First-principles data

With r²SCAN, we obtain for a neutral Sc vacancy defect (VSc) in Sc2LaO4 (space group Fd-3m, cubic) (56-atom cell, from the pure elements) (remark: doubtful) an E_f of 0.58 eV.
With rev-vdW-DF2, we obtain for a neutral Mo vacancy defect (VMo) (site 4 of 4) in ordered MoS1.75Te0.25 (space group Cm, monoclinic) (24-atom cell, from the pure elements) an E_f of 4.61 eV.
With r2SCAN+SOC, we obtain for a neutral Sr vacancy defect (VSr) in GaCaSrSi (space group Amm2, orthorhombic) (28-atom cell, from the pure elements) (remark: doubtful: it includes the strain energy of another functional's geometry) an E_f of 2.88 eV.
Calculations on a neutral vanadium vacancy defect (Va_V) (next to 4 V and 4 W) in WV3 (space group Fm-3m, cubic) (32-atom cell, W-rich) with r²SCAN yield an E_f of 3.08 eV.
With PET-OMat-S (machine-learned potential), we obtain for a neutral Mo vacancy (site 1 of 3) in Zr2TiMo3N6 (space group P312) (36-atom cell, from the pure elements) an E_f of 1.12 eV.
With HSE, we obtain for a neutral In-on-As antisite (InAs) (site 1 of 5) in Ga2In2BAs5 (space group Cm, monoclinic) (50-atom cell, from the pure elements) (remark: doubtful: it includes the strain energy of another functional's geometry) an E_f of 1.95 eV.
Calculations on a neutral Ba vacancy in Ba2AuN2 (space group P-1) (30-atom cell, from the pure elements) with HSE (remark: doubtful: it includes the strain energy of another functional's geometry) yield an E_f of 2.59 eV.
Calculations on a neutral Cd-on-Zn antisite (CdZn) (site 2 of 2) in Zn2Cd2Mg3O7 (space group Cm, monoclinic) (42-atom cell, from the pure elements) with BEEF-vdW (remark: doubtful: it includes the strain energy of another functional's geometry) yield an E_f of 1.36 eV.
With HSE, we obtain for a neutral Ag vacancy defect (VAg) in AlAg6 (space group R-3, rhombohedral) (28-atom cell, Al-rich) (remark: doubtful: it includes the strain energy of another functional's geometry) an E_f of 0.69 eV.
With optB88-vdW, we obtain for a neutral interstitial He atom (He_i) in Rh2MnTeO8 (space group P2/m, monoclinic) (24-atom cell, from the pure elements) (remark: doubtful: it includes the strain energy of another functional's geometry) an E_f of 1.65 eV.
With GGA-PBEsol, we obtain for a neutral interstitial H atom (H_i) in GeSiC (space group P1, triclinic) (48-atom cell, from the pure elements) an E_f of 0.20 eV.
With r²SCAN, we obtain for a neutral Si vacancy defect (VSi) in PtCa2Si (space group R3m, rhombohedral) (28-atom cell, from the pure elements) an E_f of 1.97 eV.